First-principles data

formula	symmetry	case	theory	result
beta-bismuth niobate	-	-	r2SCAN	lowest optical phonon frequency at Γ (imaginary shown as negative) 48.43 cm^-1; one-third of the trace of the high-frequency dielectric tensor 5.740; mean long-wavelength refractive index 2.396
WVN2	P4/mmm	on the lattice of ZrVN2	PBEsol	DOS within ~0.2 eV of E_F 0.816 states/eV per atom; average electron speed at the Fermi level 3.828 10⁵ m/s